First-principles data

Formula; Case; Theory; Remark; Energy per atom to break the cluster up completely into isolated adatoms on the surface [eV]; Detachment energy of one atom to an isolated adatom [eV]; Energy per metal atom referenced to the bulk phase of the metal [eV]; Mean adsorption energy per atom relative to free atoms (positive = exothermic) [eV]
a 2-atom Al cluster on Ta(110); lowest form found, unreacted with the surface; r2SCAN+rVV10; this method missed its lab check; 0.17; 0.33; -0.40; 4.14